[MACE-MPA-0 (machine-learned potential)] diamond-cubic germanium, (001) slab, 5.7 Å film, hydrogen-capped: excess energy per unit surface area vs. the bulk and free H2 molecules = 0.561 J m⁻²
[PET-MAD-S 1.6 (machine-learned potential)] ordered Si0.5Ge0.5 (space group P-6m2), (0001) slab, 19.4 Å film, hydrogen-capped: excess energy per unit surface area vs. the bulk and free H2 molecules = 0.345 J m⁻²